TiNiCuAl (F-43m) by PET-OMat-S (machine-learned potential) => minimum optical phonon frequency ω_min at the Γ point (imaginary modes negative) 128.5 cm^-1
MgZrAl (P-62m) by PET-OMat-S (machine-learned potential) => minimum optical phonon frequency ω_min at the Γ point (imaginary modes negative) 117.3 cm^-1
NbRu2RhAl2 (P4mm) by MACE-MPA-0 (machine-learned potential) => minimum optical phonon frequency ω_min at the Γ point (imaginary modes negative) 97.49 cm^-1
MgAgP (F-43m) by PET-OMat-S (machine-learned potential) => minimum optical phonon frequency ω_min at the Γ point (imaginary modes negative) 123.2 cm^-1
Ti2AgCu3 (P3m1) by EAM (force field) => minimum optical phonon frequency ω_min at the Γ point (imaginary modes negative) 47.99 cm^-1
K2Li2SnTe4 (Fmm2) by GGA-PBEsol => minimum optical phonon frequency ω_min at the Γ point (imaginary modes negative) 42.22 cm^-1
SrAuBi2 (P4/nmm) by MACE-MPA-0 (machine-learned potential) => minimum optical phonon frequency ω_min at the Γ point (imaginary modes negative) -38.56 cm^-1
Rh4NiZn (C2/m) by GGA-PBEsol => minimum optical phonon frequency ω_min at the Γ point (imaginary modes negative) 108.9 cm^-1
Ga2GeS (I-42d) by MACE-MPA-0+D3(BJ) (machine-learned potential) => minimum optical phonon frequency ω_min at the Γ point (imaginary modes negative) 45.44 cm^-1
TaCo4Al5 (P4/mmm) by PET-OMat-S (machine-learned potential) => minimum optical phonon frequency ω_min at the Γ point (imaginary modes negative) 81.50 cm^-1
LaAg2Sn (P63/mmc) by GGA-PBEsol => minimum optical phonon frequency ω_min at the Γ point (imaginary modes negative) 58.77 cm^-1
Y4N2STe2 (C2/m) by GGA-PBEsol => minimum optical phonon frequency ω_min at the Γ point (imaginary modes negative) 70.28 cm^-1